First-principles data

Na2CaIrCl8 (P2/m) was studied in r2SCAN+rVV10, where its enthalpy of formation equals -1.64 eV atom⁻¹. IrPTe (Pmn2$_1$) was studied in DFT-r2SCAN, where its enthalpy of formation equals -0.54 eV atom⁻¹. Within DFT-r2SCAN, Tm$_3$Ni$_7$B$_2$ (P6$_3$/mmc) is found to have an enthalpy of formation of -0.56 eV atom⁻¹. Pa$_3$TeI$_7$ (P3m1) was studied in r2SCAN+rVV10, where its enthalpy of formation equals -1.04 eV atom⁻¹. Within DFT-r2SCAN, La4PdCu (P4/mcc) is found to have an enthalpy of formation of -0.29 eV atom⁻¹. Within r2SCAN+rVV10, Cs2FeCrS4 (Fddd) is found to have an enthalpy of formation of -1.16 eV atom⁻¹. SrCa2Au2 (P4/mbm) was studied in DFT-r2SCAN, where its enthalpy of formation equals -0.68 eV atom⁻¹. SrYPd$_2$P$_2$ (P$\bar{3}$m1) was studied in DFT-r2SCAN, where its enthalpy of formation equals -1.28 eV atom⁻¹. Rh$_2$CuZn$_3$ (P4/mmm) was studied in DFT-r2SCAN, where its enthalpy of formation equals -0.36 eV atom⁻¹. Within DFT-r2SCAN, NbMnCoIr (Pmmm) is found to have an enthalpy of formation of -0.32 eV atom⁻¹. Within DFT-r2SCAN, Gd$_3$OsAl$_3$Ge$_2$ (P$\bar{6}$2m) is found to have an enthalpy of formation of -0.79 eV atom⁻¹. RaAl$_2$Cl$_8$ (P2/c) was studied in r2SCAN+rVV10, where its enthalpy of formation equals -2.17 eV atom⁻¹.